Calculated properties

formula; system; functional; remark; E_sol (ref. bulk Rh) [eV]; solution energy relative to a free Rh atom [eV]
amorphous As₂Se₃ with one added Rh atom; q = -1, EF = Eg/2 above the VBM, average of the lowest-energy sites of all cells; r²SCAN+rVV10 on r²SCAN geometries; "not checked against measurements; a learned potential made the glass; the guest binds to a flaw of the glass in some cells"; -0.71; -6.50